Calculated properties

According to DFT-HSE06, FeLaSe3 (Pnma) (AFM, alternating (010) planes) has a magnetic moment per atom of 0.00 μ_B/atom. At the LDA (VWN) level, SbNiF6 (R-3) (pressurized to 3 GPa) shows a magnetic moment per atom of 0.16 μ_B/atom. At the vdW-DF-cx level, VCsAs2O7 (C2) (under biaxial strain of +3% in the (010) plane) shows a magnetic moment per atom of 0.18 μ_B/atom. At the DFT-PBEsol level, SnCo7FeTa3 (R3m) (pressurized to 6 GPa) shows a magnetic moment per atom of 0.33 μ_B/atom. At the WC level, MnRh2In (P4/mmm) (-2% biaxial strain in the (001) plane) shows a magnetic moment per atom of 1.09 μ_B/atom. At the rVV10 level, Ta2Mo2S3Te5 (P3m1) (same cell size and shape as Mo2V2S3Te5) shows a magnetic moment per atom of 0.09 μ_B/atom. According to AM05, MnRu3Ga4 (P4/mmm) (on the lattice of MnFe3Ga4) has a magnetic moment per atom of 0.27 μ_B/atom. According to DFT-r2SCAN, IrFe2 (C2/m) has a magnetic moment per atom of 2.16 μ_B/atom. According to BEEF-vdW, BiCeTe (P4/nmm) has a magnetic moment per atom of 0.27 μ_B/atom. According to DFT-r2SCAN, ZrFeCo4 (F-43m) (-3.6% biaxial strain in the (001) plane, other dimensions held) has a magnetic moment per atom of 1.40 μ_B/atom. According to DFT (LDA), RbFeCl3 (Pm-3m) has a magnetic moment per atom of 0.00 μ_B/atom. According to HSEsol, TaFeTe2 (P3m1) (spins up-up-down) has a magnetic moment per atom of 0.15 μ_B/atom.